Simulation summary

Si (Fd-3m), ordered alloy with Zn on 1 of 16 Si sites, F-43m Si15Zn cell, zero net charge, [111] tensile loading, transverse and shear stresses relaxed
functional: r2SCAN
true stress at 1% tensile strain: 1.35 GPa
true stress at 2.5% tensile strain: 3.07 GPa
true stress at 5% tensile strain: 5.96 GPa
true stress at 7.5% tensile strain: 9.39 GPa
true stress at 10% tensile strain: 12.8 GPa
true stress at 12.5% tensile strain: 15.8 GPa

monoclinic HfO2 (P21/c), Ni on Hf's site, charge +1, spin 1/2, about C1 symmetry, nucleus: Ni with 6 O at 1.84 to 2.06 Å, part of the defect, 1.95 Å from the atom with the most spin
functional: r2SCAN on HSE06 geometries
remark: a lower, rearranged state exists; the ground state is unsure
net spin within the atom's Voronoi cell: -0.009 electrons

the gas-phase ion-pair formation e⁻ + Ti(NH2)2 → Ti(NH2)⁺ + NH2⁻ + e⁻
functional: B2GP-PLYP-D3(BJ)//ωB97X-D3(BJ)
remark: not checked against measurements
0 K thermochemical limit for the reaction: 9.64 eV

O_i in amorphous InGaZnO4 generated with a cooling rate of 3 K/ps, peroxide configuration when the defect charge is 0, one O coordinated by Zn (2.05 Å) and two In (2.24, 2.26 Å), the other by two In (2.13, 2.17 Å), Fermi energy at the conduction band edge, relative to ½O2
functional: r2SCAN
remark: a learned potential made the glass; not checked against measurements, and a related check on crystals missed; one site in one model; includes a lasting rearrangement of the glass
defect formation energy, q = -2: -0.73 eV

OH-terminated α-cristobalite SiO2(101) bearing 4.9 single Si–OH groups per square nanometer, C atom (in C4H11HfO3; bonded to 2 H, O and C; one of 2 alike) of the adsorbed product of the step O-Hf(OEt)3* + H2O → O-Hf(OH)(OEt)2* + EtOH (earlier: Hf(OEt)4 monomer binds at O-H and loses OEt as EtOH), at a coverage of 0.61/nm²
functional: PBEsol ΔSCF on r2SCAN+rVV10 geometries
remark: its lab check passed, but had no case like this; the product may have lower forms
C 1s core-level binding energy (CLBE, from the surface's pre-adsorption vacuum level, aligned to one measured peak): 291.73 eV

F-decorated N dangling bond at an Si–N–Si site close to the Si3N4-on-Si(001) interface, distance from interface 2 into the amorphous Si3N4: 0.6 Å
functional: HSE06
remark: one site in one model; the site was built around H, so may be tight; a lower structure may be missing; not checked against measurements
passivation energy relative to F2 molecules (negative if exothermic) with the Fermi level at Si midgap: 0.48 eV
HF passivation energy E_pass with 1/2 H2 evolved (EF = Ev + Eg/2 of Si, exothermic if negative): 3.38 eV

gas-phase reaction La(iBu)Cl2 → LaCl2 + iBu
functional: a collision-limit estimate on PBE0-D3(BJ)
remark: not checked against measurements
log10 of an upper bound on the high-pressure rate constant in s⁻¹ at 200 °C: -10.6
log10 of an upper bound on the high-pressure rate constant in s⁻¹ at 300 °C: -5.3
log10 of an upper bound on the high-pressure rate constant in s⁻¹ at 400 °C: -1.6

Al3Os2 (I4/mmm), off-center N on Al's site, Al site, Wyckoff 4e
functional: r2SCAN
remark: not checked against measurements
formation energy relative to the most stable N site in the extreme Os-rich limit, where a native defect has zero formation energy: 1.48 eV
formation energy relative to the most stable N site in the extreme Al-rich limit, where a native defect has zero formation energy: 2.53 eV
E_f − E_f,min for N sites at mid-range chemical potentials: 2.01 eV

Al(C2H5)2* + TaCl5* → Al(C2H5)2Cl* + TaCl4* on Al3Ta(110) (Al termination)
functional: harmonic transition-state theory on r2SCAN+rVV10//rev-vdW-DF2
remark: the same calculation in rev-vdW-DF2 missed its lab check on barriers
log10 of the forward rate constant in s⁻¹ at 200 °C, per site at unit coverages: 10.4
log10 of the forward rate constant in s⁻¹ at 300 °C, per site at unit coverages: 10.5
log10 of the forward rate constant in s⁻¹ at 400 °C, per site at unit coverages: 10.6

reaction Mo((CH3)3CN)2(N(CH3)2)2(g) + 3 CH3CH(CH3)OH(g) → Mo(s) + 3 CH3C(CH3)O(g) + 4 CH3NCH2(g) + 4 CH4(g)
functional: ωB97M-V with measured sublimation enthalpies
remark: this method missed its lab check
enthalpy of reaction at 298 K: 2.17 eV

O2 on Te's site in free-standing monolayer 2H-MoTe2
functional: r2SCAN+rVV10
favored charge state with the Fermi energy at the gap centre: 0.00 e

phosphorus at a Σ7 (321)[-111] symmetrical tilt grain boundary in body-centered cubic tungsten, at interstitial sites, 1.06 atoms nm⁻² of solute
functional: LAK + Landauer transport
remark: the same calculation in r2SCAN missed its lab check on pure metals' clean boundaries; may not be converged
excess specific resistance relative to the clean boundary: 0.15 fΩ m²
areal resistance: 1.52 fΩ m²
1 − T̄ (T̄ = mean electron transmission probability): 52.4 %
area-normalised Landauer conductance, G/A: 0.3452 ×10¹⁵ S/m²